cyclic CH(SiI)CHCHCHCH adsorbed on Si-terminated Mo₅Si₃(110) by rev-vdW-DF2 (remark: a bond is so stretched that an adsorbate may be little more than its pieces) → nearest surface Mo distance from adsorbate I 2.85 Å, d_min(Si_ads-Si_surf) 2.35 Å, nearest surface Mo distance from adsorbate Si 2.59 Å, nearest surface Mo distance from adsorbate C 2.54 Å, nearest surface Si distance from adsorbate C 1.92 Å, silicon–carbon bond length in the adsorbate 1.93 Å
MoI₄ adsorbate on Si-terminated Mo₃Si(110) bearing 7.4 Cl atoms nm⁻², 1.35 nm² cell by rev-vdW-DF2 (remark: the layer rearranges into a higher form than its reference, and a lower one may exist) → nearest surface Mo distance from adsorbate I 2.82 Å, longest Mo-I bond length in the adsorbate 2.87 Å